{"compound": "CO2 on O-precovered Ru(10-15) (8.9 O/nm²)", "system": "1.35 nm² cell", "method": "r²SCAN+rVV10//rev-vdW-DF2", "remark": "the same calculation in rev-vdW-DF2 missed its lab check on clean surfaces; the search may have missed a lower arrangement of the layer; it binds differently on the clean surface", "change in adsorption energy relative to the clean surface (positive = weaker binding) [eV]": 0.98}
{"compound": "Mo(C6H6) adsorbed on Mo(110) precovered with 4.5 CN per nm²", "system": "1.12 nm² cell", "method": "RPBE//rev-vdW-DF2", "remark": "the same calculation in rev-vdW-DF2 missed its lab check on clean surfaces; the layer rearranges into a higher form than its reference, and a lower one may exist; it binds differently on the clean surface", "change in adsorption energy relative to the clean surface (positive = weaker binding) [eV]": -0.77}